the reaction Ir(cyclo[CCH2CH2CHCHCH2CH2CH])(MeCp)* → Ir(MeCp)* + cyclo[CCH2CH2CHCHCH2CH2CH]* on Ir(111) precovered with 5.0 O per nm², 1.61 nm² cell; harmonic transition-state theory on optB88-vdW//rev-vdW-DF2 (remark: the same calculation in rev-vdW-DF2 missed its lab check on clean surfaces' barriers; an adsorbate's ring lies on the surface, and has nearly left its metal; only an estimate, as no saddle converged); log10 of the rate constant of the forward reaction in s⁻¹ at 200 °C: -8.2; log10 of the rate constant of the forward reaction in s⁻¹ at 300 °C: -4.4; log10 of the rate constant of the forward reaction in s⁻¹ at 400 °C: -1.8
the reaction MoCp2Cl2* + BH2* → MoCp2Cl* + BH2Cl* on Mo(110); harmonic transition-state theory on r2SCAN+rVV10//rev-vdW-DF2 (remark: the same calculation in rev-vdW-DF2 missed its lab check on barriers; further bonds break past the saddle); log10 of the forward rate constant in s⁻¹ at 200 °C, per site at unit coverages: 0.5; log10 of the forward rate constant in s⁻¹ at 300 °C, per site at unit coverages: 2.6; log10 of the forward rate constant in s⁻¹ at 400 °C, per site at unit coverages: 4.0
the reaction HI* → H* + I* on Rh(111) precovered with 9.9 CO per nm², 1.01 nm² cell; harmonic transition-state theory on optB88-vdW//rev-vdW-DF2 (remark: the same calculation in rev-vdW-DF2 missed its lab check on clean surfaces' barriers; the layer rearranges into a higher form than its reference, and a lower one may exist); log10 of the rate constant of the forward reaction in s⁻¹ at 200 °C: 8.2; log10 of the rate constant of the forward reaction in s⁻¹ at 300 °C: 9.0; log10 of the rate constant of the forward reaction in s⁻¹ at 400 °C: 9.5
reaction Ru(acac)2(CO)2* → Ru(acac)2(CO)* + CO* on Ru(0001) predosed with 23.9 B per nm², 1.59 nm² cell, acac: acetylacetonate; harmonic transition-state theory on r2SCAN+rVV10//rev-vdW-DF2 (remark: the same calculation in rev-vdW-DF2 missed its lab check on clean surfaces' barriers; the surface itself rearranges; the barrier may be too high, as the path starts above the reactants' lowest state; the saddle has no imaginary mode on a rigid slab; the search may have missed a lower arrangement of the layer; may be too fast, as any rise to the separated fragments isn't counted); log10 of the rate constant of the forward reaction in s⁻¹ at 200 °C: 1.1; log10 of the rate constant of the forward reaction in s⁻¹ at 300 °C: 3.2; log10 of the rate constant of the forward reaction in s⁻¹ at 400 °C: 4.7
Ni adatom formation via Ni(CH3C(CH2)CH3)* → Ni* + CH3C(CH2)CH3* on the Al-terminated (100) face of NiAl; harmonic transition-state theory on RPBE//rev-vdW-DF2 (remark: the barrier may be too low, as DFT didn't follow the whole path); log10 of the rate constant of the forward reaction in s⁻¹ at 200 °C: 2.1; log10 of the rate constant of the forward reaction in s⁻¹ at 300 °C: 3.9; log10 of the rate constant of the forward reaction in s⁻¹ at 400 °C: 5.2; 300 °C reverse rate constant per site at unit coverages, log10(k/s⁻¹): 4.5